Calculated properties

| Crystal | Space group | Case | Method | Remark | γ$_{surf}$ [J/m^2] | measured |
|---|---|---|---|---|---|---|
| scandium indium aluminum nitride ScInAl$_{2}$N$_{4}$ | Imma | (110) surface, 6.5 Å film | PBEsol | - | 1.1 | - |
| stishovite (silica) | P4$_{2}$/mnm | (100) surface, 8.5 Å film | RPBE | doubtful: it includes the strain energy of another functional's geometry | 0.7 | SiO2 (amorphous): mean surface energy = 0.259 J/m² (296 K, surface in air, HF solution calorimetry) |
| intermetallic In$_{6}$Al (110) surface | C2/m | 9.6 Å film | PBE | - | 0.3 | - |
| indium aluminum oxide InAlO$_{3}$ | R3c | (11$\bar{2}$0) surface, 10.3 Å film | PBEsol | - | 1.4 | - |
| beta-tin nitride (0001) surface | - | 8.6 Å film | PBE | - | 1.4 | - |
| WMo5 | P2/m | (100) surface, 5.4 Å film | PBEsol | - | 3.5 | - |
| tantalum tungsten oxide TaWO$_{4}$ | Cmmm | (100) surface, 7.0 Å film | PBE | doubtful: it includes the strain energy of another functional's geometry | 1.4 | - |
| Ca2N | R-3m | (11-20) surface, 8.9 Å film | r2SCAN | doubtful: it includes the strain energy of another functional's geometry | 1.0 | - |
| WSiC$_{2}$ (11$\bar{2}$0) surface | R3m | 9.3 Å film | PET-OMAD-S (machine-learned potential) | - | 2.3 | - |
| theta-Al2O3 | C2/m | (100) surface, 17.4 Å film | PBE | - | 0.6 | Al2O3 (phase not stated): mean surface energy = 0.905 J/m² (polycrystal) |
| fcc aluminum (111) surface | - | 4.7 Å film | LDA | - | 1.0 | Al (Fm-3m): mean surface energy = 1.08 J/m² (at the melting point) |
| intermetallic CoGa$_{2}$ (001) surface | P4/mmm | 11.4 Å film | PBE | - | 1.1 | - |